Formula	System	Functional	Remark	Result
amorphous MoO3 with 4.1 OH per nm² (a model of molybdenum's native oxide)	reaction O-H* + Hf(NMe2)4 → O-Hf(NMe2)3* + HNMe2 (Hf(NMe2)4 = tetrakis(dimethylamido)hafnium) at a full inhibitor layer of 3-hexyne (bound by hexyne + H* → C6H11*; 2.7 per nm²), less one molecule per cell,, 1.46 nm² cell, gas at 10 Pa	transition-state theory on optB88-vdW//r2SCAN+rVV10	not checked against measurements; a surface atom is drawn up, over an unknown barrier; from a constrained structure, not a true saddle; one patch of a glass that a learned potential made; with estimated vibrations	log10 of the first-order rate constant for reaction of the adsorbed species, in s⁻¹, at 250 °C 12.7; log kb (base 10, backward reaction, s⁻¹) at 250 °C 7.0; log10 of the reaction probability per impingement at T = 250 °C 0.0
clean (111) surface of copper	reaction Al(iBu)3 → Al(iBu)2* + iBu* (Al(iBu)3 = triisobutylaluminium) at a full inhibitor layer of aniline (bound by aniline → C6H6N* + ½ H2; 5.4 per nm²), less one molecule per cell,, at a gas pressure of 10 Pa, in a 1.48 nm² simulation cell	transition-state theory on rev-vdW-DF2//r2SCAN+rVV10	not checked against measurements; a surface atom is drawn up, over an unknown barrier; from a constrained structure, not a true saddle; with estimated vibrations	log10 of the first-order rate constant for reaction of the adsorbed species, in s⁻¹, at 250 °C -8.2
OH-terminated amorphous HfO2 (6.7 OH nm⁻²)	reaction [C5H7O2]* + MoCl5 → Cl* + [C5H7O2]MoCl4* at a full inhibitor layer of acetylacetone (enol) (bound by Hacac + OH* → C5H7O2* + H2O; 3.3 per nm²), at a gas pressure of 10 Pa, in a 1.19 nm² simulation cell	transition-state theory on rev-vdW-DF2//r2SCAN+rVV10	not checked against measurements; an electron may have moved between the precursor and the surface; one patch of a glass that a learned potential made; the adsorbed precursor is ionized, so this holds only at about one per cell; with estimated vibrations	log10 of the first-order rate constant for reaction of the adsorbed species, in s⁻¹, at 400 °C -1.0
wz-CoO(0001) with 5.7 bridging OH nm⁻², as a model of the native oxide on cobalt	reaction HfCl4 → HfCl3* + Cl* at a full inhibitor layer of (dimethylamino)trimethylsilane (bound by SiMe3(NMe2) + H* → SiC3H9* + C2H7N; 2.8 per nm²), at a gas pressure of 10 Pa, in a 1.40 nm² simulation cell	transition-state theory on HSE06-D3(BJ)//r2SCAN+rVV10	not checked against measurements; with estimated vibrations	log10 of the first-order rate constant for reaction of the adsorbed species, in s⁻¹, at 250 °C -1.5
OH-terminated amorphous Al2O3 (7.2 OH nm⁻²)	reaction O-[C6H12BO2]* + MoO2Cl2 → O-MoOCl2(O[C6H12BO2])* at a full inhibitor layer of pinacolborane (bound by HBpin + H* → BC6H12O2* + H2; 2.7 per nm²), less one molecule per cell,, at a gas pressure of 10 Pa, in a 1.11 nm² simulation cell	transition-state theory on optB88-vdW//r2SCAN+rVV10	not checked against measurements; one patch of a glass that a learned potential made; the slab has a lower form; with estimated vibrations	log10 of the first-order rate constant for reaction of the adsorbed species, in s⁻¹, at 400 °C -2.2
Ru(0001), with a quarter layer of O in hcp hollows (2×2)	reaction Ru(EtCp)2 → C14H17Ru* + H* (by C-H scission, with the H going to the surface's O; Ru(EtCp)2 = bis(ethylcyclopentadienyl)ruthenium) at a full inhibitor layer of butanethiol (bound by BuSH → C4H9S* + ½ H2; 5.7 per nm²), less one molecule per cell,, 1.76 nm² cell, gas at 10 Pa	transition-state theory on rev-vdW-DF2//r2SCAN+rVV10	not checked against measurements; from a constrained structure, not a true saddle; the inhibitors move aside, over an unknown barrier; the reference layer relaxed to a lower form; with estimated vibrations	log10 of the first-order rate constant for reaction of the adsorbed species, in s⁻¹, at 250 °C -21.7
clean (110) surface of tungsten	reaction [C4H9S]* + Hf(MeCp)2Me(OMe) → Me* + [C4H9S]Hf(MeCp)2(OMe) (Hf(MeCp)2Me(OMe) = methoxo(methyl)bis(methylcyclopentadienyl)hafnium) at a full inhibitor layer of butanethiol (bound by BuSH → C4H9S* + ½ H2; 6.1 per nm²), at a gas pressure of 10 Pa, in a 1.48 nm² simulation cell	transition-state theory on optB88-vdW//r2SCAN+rVV10	not checked against measurements; an inhibitor lifts off the surface, over an unknown barrier; from a constrained structure, not a true saddle; with estimated vibrations	log10 of the first-order rate constant for reaction of the adsorbed species, in s⁻¹, at 250 °C -75.2
Si(100)-(2×1) surface with one NH2 and one H per dimer and all NH2 groups aligned on one side of the row	reaction Si-H* + MoO2Cl2 → Si-(MoO2Cl2·H)*, at a gas pressure of 10 Pa, in a 1.18 nm² simulation cell	transition-state theory on HSE06-D3(BJ)//r2SCAN+rVV10	r2SCAN+rVV10 missed its lab check on sticking probabilities; an approximate top, which may be no true saddle	log10 of the first-order rate constant for reaction of the adsorbed species, in s⁻¹, at 250 °C 4.0